{"formula": "α-cristobalite SiO2(101) with a single-silanol density of 4.9 nm⁻²", "case": "band of the O-H stretch of weakly hydrogen-bonded OH bonded to Si (the higher in wavenumber of 2 such; one mode per cell) at the reacting site before the step O-SiMe3* + AlMe2(OiPr) → O-AlMe(OiPr)* + SiMe4 (earlier: SiMe3(NMe2) binds at O-H and loses NMe2 as HNMe2), A_cell = 1.6 nm²", "xc": "rev-vdW-DF2", "remark": "such values missed their lab check in r2SCAN+rVV10", "harmonic normal-mode frequency [cm-1]": 3618}